First-principles data

Q: What does hybrid DFT (HSE06) give for Ni_P in free-standing monolayer phosphorene?
A: The most stable charge with Fermi level in mid gap is 0.00 e, the highest stable charge is 0.00 e and the lowest stable charge is -1 e.

Q: What does rev-vdW-DF2 give for Re interstitial inside the layer of free-standing monolayer 2H-WSe₂ (remark: its charges may be different centres)?
A: The most stable charge with Fermi level in mid gap is 0.00 e.

Task: estimate the dielectric-dependent range-separated hybrid r2SCAN result for Ga-substitutional As in freestanding ML GaS.
Answer: most stable charge with Fermi level in mid gap 0.00 e, highest stable charge 2 e and lowest stable charge -2 e

Q: What does hybrid DFT (HSE06) give for the cross-layer V_S–Te_S complex in freestanding single-layer 2H-MoS₂?
A: The most stable charge with Fermi level in mid gap is 0.00 e, the highest stable charge is 0.00 e and the lowest stable charge is -1 e.